First-principles data

Compound, Symmetry, Case, Theory, Remark, Result
In2Al3Sb5, R3m, -, GGA-PBEsol, -, lowest optical phonon at the zone centre (negative if imaginary) 27.15 cm⁻¹
wolframite-type GaTaO4, -, -, GGA-PBEsol, -, lowest optical phonon at the zone centre (negative if imaginary) 113.3 cm⁻¹; mean electronic relative permittivity 5.076; mean lattice thermal conductivity at 300 K 8.948 W/(m K); mean lattice thermal conductivity at 300 K with a single isotope of each element 8.968 W/(m K); long-wavelength refractive index (mean over directions) 2.253
SrCo2GeP, I4mm, -, GGA-PBEsol, -, lowest optical phonon at the zone centre (negative if imaginary) 129.0 cm⁻¹; resistivity from phonons at 300 K (in the basal plane) 25.43 μΩ cm; resistivity from phonons at 300 K (along c) 29.61 μΩ cm; electron-phonon coupling constant λ 0.308; electrons' mean free path at 300 K 6.219 nm
Mg2Cd5STe6, R3m, -, GGA-PBEsol, -, lowest optical phonon at the zone centre (negative if imaginary) 16.40 cm⁻¹
Hf5Ni3, P4/mmm, -, r2SCAN meta-GGA, -, lowest optical phonon at the zone centre (negative if imaginary) 36.86 cm⁻¹
Ag2WS4, I-42m, -, r2SCAN+rVV10, -, lowest optical phonon at the zone centre (negative if imaginary) 47.52 cm⁻¹
RbInPH, P63mc, -, GGA-PBEsol, -, lowest optical phonon at the zone centre (negative if imaginary) 46.39 cm⁻¹
ZrTiPd, I4mm, -, EAM (force field), doubtful: it relaxed to a cell whose proportions differ from the given one's by over 8%, lowest optical phonon at the zone centre (negative if imaginary) 154.1 cm⁻¹
Mg3Zn2Te5, I-4m2, +2.25% uniaxial strain along [001], r2SCAN meta-GGA, doubtful: two programs disagree under PBEsol, lowest optical phonon at the zone centre (negative if imaginary) 34.89 cm⁻¹; birefringence (extraordinary less ordinary index) -0.019
Rb2CsRhF6, Fm-3m, -, r2SCAN meta-GGA, -, lowest optical phonon at the zone centre (negative if imaginary) -90.40 cm⁻¹
BaSrPdAg, Amm2, ε_biax = -2% in the (001) plane, r2SCAN meta-GGA, -, lowest optical phonon at the zone centre (negative if imaginary) 63.44 cm⁻¹
Nb6W, C2/m, -, GFN1-xTB (tight binding), -, lowest optical phonon at the zone centre (negative if imaginary) 88.24 cm⁻¹
GaAl4P3As2, R3m, -, MACE-MPA-0 (machine-learned potential), -, lowest optical phonon at the zone centre (negative if imaginary) 56.01 cm⁻¹
GeBi2Te4, R-3m, -3.6% axial strain in the [1-100] direction, r2SCAN+rVV10, -, lowest optical phonon at the zone centre (negative if imaginary) 23.26 cm⁻¹
Au3Cu5, Cmmm, ε_biax = +1.2% in the (001) plane, MACE-MPA-0 (machine-learned potential), -, lowest optical phonon at the zone centre (negative if imaginary) 61.07 cm⁻¹
TiAs, P-6m2, ε_biax = -1% in the (0001) plane, DFT-LDA, -, lowest optical phonon at the zone centre (negative if imaginary) 264.3 cm⁻¹